{"formula": "Cd2PbSnBr4I4", "sg": "P-1, no. 2", "case": "ε_biax = +2.25% in the (100) plane", "xc": "DFT-LDA", "remark": "doubtful", "hole mass (harmonic mean over directions) [m_e]": 1.325}
{"formula": "Sr3Al2O6", "sg": "I4/mmm", "case": "-1.2% biaxial strain in the (100) plane", "xc": "MS0", "hole mass (harmonic mean over directions) [m_e]": 1.089}
{"formula": "beryllium cadmium selenide Be4CdSe5", "sg": "P3m1, no. 156", "xc": "DFT (PBEsol)", "hole mass (harmonic mean over directions) [m_e]": 0.527}
{"formula": "palladium platinum cadmium oxide Pd2PtCd2O8", "sg": "C2/m, no. 12", "xc": "DFT (PBEsol)", "hole mass (harmonic mean over directions) [m_e]": 3.602}
{"formula": "AuAgK2Rb2As2", "sg": "Pm, no. 6", "xc": "DFT (PBEsol)", "remark": "doubtful", "hole mass (harmonic mean over directions) [m_e]": 3.105}
{"formula": "GeH2F2", "sg": "C2/m", "xc": "rVV10", "remark": "doubtful", "hole mass (harmonic mean over directions) [m_e]": 2.478}
{"formula": "CaB2O3F2", "sg": "P31m", "case": "on the lattice of SrB2O3F2", "xc": "WC", "hole mass (harmonic mean over directions) [m_e]": 1.737}
{"formula": "ordered InP0.5As0.5", "sg": "Pm, no. 6", "xc": "DFT (r2SCAN)", "hole mass (harmonic mean over directions) [m_e]": 0.100}
{"formula": "BaCs2ClI3", "sg": "Immm, no. 71", "xc": "DFT (r2SCAN)", "remark": "doubtful", "hole mass (harmonic mean over directions) [m_e]": 2.353}
{"formula": "SnSc4Sb2Se", "sg": "I-42m, no. 121", "xc": "DFT (PBEsol)", "hole mass (harmonic mean over directions) [m_e]": 0.949}
{"formula": "carbon dioxide", "sg": "P42/mnm, no. 136", "case": "pressure: 1 GPa", "xc": "PBEsol+D3(BJ)", "remark": "doubtful", "hole mass (harmonic mean over directions) [m_e]": 2.812}
{"formula": "potassium yttrium sulfide KYS2", "sg": "P63/mmc, no. 194", "xc": "TASK", "hole mass (harmonic mean over directions) [m_e]": 0.795}
{"formula": "BiAgOSe", "sg": "P4/nmm, no. 129", "xc": "DFT (PBEsol)", "hole mass (harmonic mean over directions) [m_e]": 0.362}
{"formula": "lutetium silver oxide LuAgO2", "sg": "P63/mmc, no. 194", "case": "+1.12% shear deformation between [0001] and [1-100]", "xc": "DFT (PBEsol)", "remark": "doubtful", "hole mass (harmonic mean over directions) [m_e]": 1.255}
{"formula": "TiSrAs2O8", "sg": "C2/c, no. 15", "case": "constrained to the SrTiP2O8 lattice", "xc": "DFT (PBEsol)", "remark": "doubtful", "hole mass (harmonic mean over directions) [m_e]": 1.387}
{"formula": "strontium copper gold oxide Sr2CuAuO4", "sg": "C2/m, no. 12", "xc": "hybrid DFT (HSE06)", "remark": "doubtful: two programs disagree under PBEsol", "hole mass (harmonic mean over directions) [m_e]": 1.146}